PBEsol ΔSCF on r2SCAN+rVV10 geometries predicts that a C atom (in C5H14InO; bonded to 3 H and C; one of 2 alike) of reacted InMe2(OiPr) (turned into C5H14InO (with H from the slab, on O)) on α-cristobalite SiO2(101) with 4.9 single silanols per nm² (coverage 0.61 per nm²) (remark: its lab check passed, but had no case like this; other products may be lower) has a core-level C 1s binding energy (from the vacuum level of the adsorbate-free surface, calibrated to one measured line) of 290.65 eV.

PBEsol ΔSCF on r2SCAN+rVV10 geometries predicts that a C atom (bonded to 3 H and In; C-In 2.16 Å) of intact adsorbed InMe3 on bare ($\bar{1}$11) surface of monoclinic HfO$_2$ (coverage = 0.76/nm2) (remark: its lab check passed, but had no case like this) has a core-level C 1s binding energy (from the vacuum level of the adsorbate-free surface, calibrated to one measured line) of 288.70 eV.